compound & symmetry & case & method & remark & result \\
\hline
α-alumina & R3̄c, #167 & As_O, uncharged, 1 unpaired spin per defect, 1×10^20 defects per cm³, mean over directions & HSE06 (partly with r2SCAN force constants) + T-matrix and Boltzmann transport & the same calculation in r2SCAN missed its lab check; leaves out scattering by the defect's spin or reorientation & loss of lattice thermal conductivity (LTC) at 300 K 34 %; 300 K thermal resistivity rise due to defects 14 m K/kW \\
bare Ta(110) & - & C atom (in C2H5; bonded to 3 H and C, and to Ta of the surface) of reacted GaEt3 (split into C2H5Ga (on Ta), C2H5 (on Ta), C2H4 (on Ta) and H (on Ta)), coverage 0.81 per nm² & r2SCAN ΔSCF on r2SCAN+rVV10 geometries & its lab check passed, but had no case like this; other products may be lower & C 1s binding energy (referenced to the Fermi level, calibrated to one measured line) 285.22 eV \\
AlI₃* dissociation to AlI₂* + I* over Al-precovered, Al-terminated Al₃Ti(110) (17.1 adatoms/nm²) & - & periodic surface cell of 1.4 square nanometres & harmonic transition-state theory on r2SCAN+rVV10//rev-vdW-DF2 & the same calculation in rev-vdW-DF2 missed its lab check on clean surfaces' barriers; may be too fast, as any rise to the separated fragments isn't counted & log10 γ at 300 °C, γ = reaction probability per gas-surface collision 0.0 \\
interstitial H in amorphous In2O3 (in cells of 150 atoms) & - & - & HISS & a learned potential made the glass; the activation energy is too high, to judge by measurements on In-Ga-Zn oxides & σEm,LR over samples, from the deepest site, q = +1 0.11 eV \\
baddeleyite-type hafnium oxide & - & (V_O–Si_Hf) defect complex, 3-fold Hf-coordinated O site, mean distance 2.08 Å, total magnetic moment 0 μB for q = -2 and 1 μB for q = -3, metastable configuration for q = -3 & HISS + one-dimensional multiphonon theory with HSE06 coupling & a lower electronic state was found; it has rearranged away from the named sites; one charge is never the lowest (negative U); such values missed their lab check badly, and real capture can be far faster & direct multiphonon-emission cross section for conduction-band electron capture at 300 K, q = -2 9.3e-20 cm² \\
amorphous SiBCN with 8% H (modelled as Si28B24N54C8H10) & - & reaction B-N + CH3OH → B-OCH3 + H-N of one molecule with one B-N bond, at one 1.43 Å bond picked as typical, with the attacked B bonded to 2 N and 1 C, and the leaving N to 2 B and 1 Si at angles of 107° and 120° to the bond & r2SCAN+rVV10 & this method missed its lab check on reaction energies; the glass is a bond-switching model; other bonds change too; this glass's gap and easiest reactions may be those of defects; the attacked bond doesn't fully break & reaction energy relative to the gas-phase molecule and the pristine glass (negative = exothermic) -0.33 eV \\
AlN:Be,Sn (25 and 25 cat%, respectively), layered hexagonal structure with the layers fixed flat & - & unstressed, disorder represented by a single Al₂₄Be₁₂Sn₁₂N₄₈ quasirandom cell & PBEsol & not checked against measurements & energy relative to the wurtzite phase 280.0 meV per formula unit \\
single Co adatom on Ru(0001) with Pd in a quarter of its top layer & - & - & r2SCAN+rVV10 & the added element's arrangement is assumed & d_min(adatom–Ru) at the lowest-energy adsorption site 2.41 Å; adsorption height at the most stable site, measured from the clean surface's topmost atom 1.58 Å; Bader charge at the most stable site 0.22 e; absolute value of the Hirshfeld-projected spin moment on the adatom, most stable site 2.18 μ_B \\
amorphous InGaO_x (In/Ga = 2/1) & - & Ga atom (neighbours O at 1.83, 1.85 and 1.90 Å; H at 1.57 Å; nearest metal Ga at 3.04 Å; 1.57 Å from the defect) at an O vacancy holding one H (charge -1; as H on metal; the missing O was bonded to 2 In and 2 Ga; nearest metals In at 1.9 Å, Ga at 1.9 Å, Ga at 2.1 Å, In at 2.6 Å and Ga at 3.5 Å) & HSE06 on r2SCAN geometries & such values missed their lab check; a learned potential made the glass; metals trap two of the electrons, and in HSE06 such forms are almost never as stable as charge +1; the sign means little, as η is near 1 & ⁷¹Ga C_Q 11.5 MHz; ηQ 0.96 \\
a-InGaZnO₄ (cooling rate 3 K/ps) & - & Zn atom (bonded to 4 O; to 5 O without the defect; 2.31 Å from the defect) at an O vacancy holding one H (charge +1; as H on metal; the missing O was bonded to 2 In and 2 Zn; nearest metals Zn at 1.9 Å, In at 2.0 Å, Zn at 2.3 Å, In at 2.4 Å and Ga at 3.4 Å) & r²SCAN & such values missed their lab check; a learned potential made the glass & nuclear quadrupole coupling constant C_Q of ⁶⁷Zn 26.5 MHz; ηQ 0.38 \\
silicon (Si) & - & (Zn_Si–Se_Si) defect complex, charge +1, spin 1/2, about Cs symmetry, nucleus: Si with 1 Zn at 2.33 Å and 3 Si at 2.33 to 2.34 Å, 4.0 Å from the atom with the most spin & PBEsol on HSE06 geometries & probably depends on the cell's size & Voronoi spin population of the atom 0.009 electrons \\
amorphous Ga-Zn oxide (Ga:Zn = 1:2) & - & O atom (bonded to 3 Zn; 2.98 Å from the defect) at an O vacancy holding one H (charge -1; as H on metal; the missing O was bonded to 1 Ga and 3 Zn; nearest metals Zn at 1.8 Å, Zn at 1.9 Å, Zn at 1.9 Å, Ga at 2.3 Å and Zn at 3.2 Å) & HSE06 on r2SCAN geometries & such values missed their lab check; a learned potential made the glass; metals trap two of the electrons, and in HSE06 such forms are almost never as stable as charge +1 & ¹⁷O quadrupole coupling C_Q (eQV_zz/h) 4.69 MHz \\
Ir(111) with no preadsorbed species & - & band of the C-H stretch of CH bonded to two C and Co (5 modes per cell) at the reacting site after the step CoCp(CO)2 → Co(C5H5)(CO)* + CO*, slab model with a cell area of 1.0 nm² & r2SCAN+rVV10 & such values missed their lab check in r2SCAN+rVV10; the product may have lower forms & intensity-weighted centroid of the harmonic frequencies 3220 1/cm; anharmonic wavenumber estimated from a Morse potential 3094 1/cm; vibrational wavenumber in the harmonic approximation with hydrogen exchanged for deuterium 2385 1/cm \\
hydroxylated m-ZrO₂(1̄11) at a bridging OH coverage of 4.5 nm⁻² & - & N atom (bonded to N and C) of intact adsorbed benzotriazole, coverage 0.75 × 10¹⁴ cm⁻² & PBEsol ΔSCF on r2SCAN+rVV10 geometries & not checked against measurements; at best metastable, as a reacted form is lower; a bond of the surface opens & core-level N 1s binding-energy shift (relative to N bonded to N and C in gaseous benzotriazole) -0.79 eV \\
HfO₂/SiO₂ on (001) Si₀.₇₅Ge₀.₂₅ coherently strained to silicon & - & O atom (bonded to 3 Si at 1.78 to 1.90 Å; 2.3 Å from the defect's centre; 1.8 Å into the amorphous SiO2 from the Si0.75Ge0.25/SiO2 interface at the channel's upper face) at a Si dangling bond (backed by one Ge, one O and one Si) with added O (charge +1; 0.2 Å into the Si0.75Ge0.25 from the Si0.75Ge0.25/SiO2 interface at the channel's upper face) in a stack & HSE06 ΔSCF & atoms' shifts narrowly missed their lab check; one small model of the interface; the alloy is an ordered stand-in; the defect has rebonded away from its first site & O 1s CLS vs. the average BE in the interior of the defect-free a-SiO₂ layer atop the channel 1.72 eV \\
4H-silicon carbide & - & (Ti_Si–P_C) defect complex, on the quasi-cubic site of C and the quasi-cubic site of Si, net spin 0 μB at charge +1 and 1 μB at charge 0 & HISS & - & configuration coordinate displacement ΔQ for the +1/0 transition 0.89 amu^½ Å; maximum displacement of any atom between the q = +1 and q = 0 geometries 0.09 Å \\